Simulation summary

| Formula | Symmetry | Theory | Mean interband ε2 from 800 to 2500 nm |
|---|---|---|---|
| orthorhombic Ba2GaBiSb | Pmmn | r2SCAN+rVV10 | 3.7 |
| orthorhombic Ba2Au2Bi | Immm | r2SCAN+rVV10 | 14 |
| cubic MgHfNiPt | F-43m | r2SCAN | 50 |
| rhombohedral Ag3Sc3AlSe8 | R-3m | r2SCAN | 2.0 |
| HfTaGa6 | P4/mmm | r2SCAN | 22 |
| Sr3Ge5 | Cmcm | r2SCAN | 19 |
| Nd2Re3Si5 | P4/mnc | r2SCAN | 26 |
| monoclinic IrPd3B2 | C2/m | r2SCAN | 36 |
| trigonal Mg6Ag10Ga | P-31m | r2SCAN | 39 |
| hexagonal ScIrIn | P-62m | r2SCAN | 29 |
| monoclinic Sc4GaTeSe2 | P2/m | r2SCAN | 18 |
| tetragonal NbRuPtGa | I-4m2 | r2SCAN | 40 |
| tetragonal La2Sc2Bi2P | I4/mmm | r2SCAN+rVV10 | 16 |
| tetragonal Rh2HfIn | P4/mmm | r2SCAN | 18 |
| tetragonal divanadium hydride | I41/amd | r2SCAN | 29 |
| PaSc3Ru3 | R3m | r2SCAN | 36 |
| monoclinic Pt2Cu5 | C2/m | r2SCAN | 37 |
| orthorhombic Ag5Bi | Cmmm | r2SCAN | 42 |
| orthorhombic Ti5Ir6In | Cmmm | r2SCAN | 25 |
| hexagonal ErNiIn | P-62m | r2SCAN | 28 |
| monoclinic Ag3TeSe2 | P21/m | r2SCAN+rVV10 | 16 |
| orthorhombic Hf2PdPt5 | Pbam | r2SCAN | 7.4 |
| Hf3TaB4 | Pm | r2SCAN | 13 |
| hexagonal TaNi6Ga | P-6m2 | r2SCAN | 50 |
| hexagonal MgRh6Ge4 | P-6m2 | r2SCAN | 32 |
| Hf4Ir5Zn | P4/mmm | r2SCAN | 22 |
| orthorhombic Ag4AuBi | Pmma | r2SCAN | 50 |
| orthorhombic TaVRh | Amm2 | r2SCAN | 59 |
| Pt5ZnAl2 | Cmmm | r2SCAN | 33 |
| PrCo2B2 | I4/mmm | r2SCAN | 23 |
| HfTiInC | P-6m2 | r2SCAN | 23 |
| monoclinic BaPdSi4 | C2/m | r2SCAN | 24 |